{"formula": "HfS4Sn", "case": "freestanding sheet, uniaxial strain of +4.5% parallel to the shortest primitive vector, no Poisson relaxation", "xc": "DFT (LDA)", "theoretical band gap [eV]": 0.33}
{"formula": "BaAl2ZrO6", "sg": "P4/mmm", "xc": "hybrid DFT (HSE06)", "theoretical band gap [eV]": 2.98}
{"formula": "MoNb", "sg": "Pm-3m", "xc": "DFT-PBEsol", "theoretical band gap [eV]": 0.00}
{"formula": "AgNaO4", "sg": "P2/m", "case": "constrained to the NaLiO4 lattice", "xc": "PBE+D3(BJ)", "theoretical band gap [eV]": 0.00}
{"formula": "Al2Ga3InP6", "sg": "Pm", "case": "+1.5% [010] uniaxial strain, lateral dimensions fixed", "xc": "GW (G₀W₀@PBE)", "theoretical band gap [eV]": 2.17}
{"formula": "AlAuClP", "sg": "R3m", "xc": "hybrid DFT (HSE06)", "theoretical band gap [eV]": 0.00}
{"formula": "WGeSi", "sg": "I4mm", "case": "at 12 GPa", "xc": "DFT-PBEsol", "theoretical band gap [eV]": 0.00}
{"formula": "La2I3Br3", "sg": "P-6", "case": "-3% biaxial strain in the (11-20) plane", "xc": "hybrid DFT (HSE06)", "theoretical band gap [eV]": 3.52}
{"formula": "Pb3S2Se", "sg": "I4/mmm", "case": "+1.5% [001] uniaxial strain, lateral dimensions fixed", "xc": "PW91", "theoretical band gap [eV]": 0.41}
{"formula": "zinc-blende ZnS", "sg": "F-43m", "case": "at 6 GPa", "xc": "PBEsol+U", "theoretical band gap [eV]": 2.55, "measured": "ZnS (cubic, F-43m) at ambient pressure: band gap 3.67 eV (298 K)"}
{"formula": "GaN2Sb", "sg": "P3m1", "xc": "SCAN", "remark": "doubtful: the gap is so narrow that the bands may be crossed or inverted", "theoretical band gap [eV]": 0.13}
{"formula": "rubidium iodide (RbI)", "sg": "Pm-3m", "case": "constrained to the CsI lattice", "xc": "GLLB-SC", "theoretical band gap [eV]": 6.39, "measured": "unstrained RbI (rocksalt, Fm-3m): band gap 6.1 eV"}